Compound, Symmetry, Theory, Formation energy [eV atom⁻¹]
barium indium germanide (Ba2In3Ge2), C2/m, r2SCAN meta-GGA, -0.46